r2SCAN+rVV10 predicts that the removal of one surface atom as SrBr2(g) on initially bare tetragonal SrTiO3(001), SrO-ended, after replacing 0.8 O per nm² by 2 Br each (1.21 nm² cell) (remark: not checked against measurements; an upper bound) has a minimum removal energy over the sites sampled, any ligands coming from the surface of 6.19 eV. rev-vdW-DF2//r2SCAN+rVV10 gives the removal of one surface atom as H2O(g) on rearranged m-ZrO₂(001) slab with HBr adsorbed on the bare surface at an areal density of 8.4 nm⁻² (1.07 nm² cell) (remark: not checked against measurements; a rebuilt layer, which a real surface needn't reach; an upper bound) a minimum removal energy over the sites sampled, any ligands coming from the surface of 0.92 eV. RPBE//r2SCAN+rVV10 gives the removal of one surface atom as GeO(g) on Ge(110) whose top Ge atoms each carry one H, after 26.5 O per nm² have adsorbed (1.36 nm² cell) (remark: not checked against measurements; a rebuilt layer, which a real surface needn't reach; an upper bound) a minimum removal energy over the sites sampled, any ligands coming from the surface of 0.96 eV. r2SCAN+rVV10 gives the removal of one surface atom as Nb(g) on initially unpassivated niobium (110) surface with oxygen adsorbed to an areal density of 26.1 atoms/nm² (0.92 nm² cell) (remark: not checked against measurements; a rebuilt layer, which a real surface needn't reach; an upper bound) a minimum removal energy over the sites sampled, any ligands coming from the surface of 9.00 eV. HSE06//r2SCAN+rVV10 predicts that the removal of one surface atom as NH3(g) on GaN(10-10), with one F on each top Ga and one H on each top N, after adsorbing 2.0 HF per nm² (0.99 nm² cell) (remark: not checked against measurements; an upper bound) has a minimum removal energy over the sites sampled, any ligands coming from the surface of 2.55 eV.